Computed values

[LAK ΔSCF on r2SCAN geometries] amorphous phase of InGaZnO4 (270 K/ps quench), In atom (with a share of the trapped electrons; neighbours O at 2.22, 2.32 and 2.34 Å; nearest metal Zn at 2.77 Å; 4.44 Å from the defect) at interstitial H (charge -1; as a hydroxyl; nearest metals Ga at 2.4 Å, In at 2.5 Å, Zn at 2.5 Å, In at 2.8 Å and In at 2.8 Å) (remark: not checked against measurements; a learned potential made the glass; metals trap two of the electrons, and in HSE06 such forms are almost never as stable as charge +1; includes a lasting rearrangement of the glass; without the cell's charged background, about 0.2 eV higher per unit of positive charge): core-level In 3d binding-energy shift (relative to its element's mean in the defect-free film) = -0.14 eV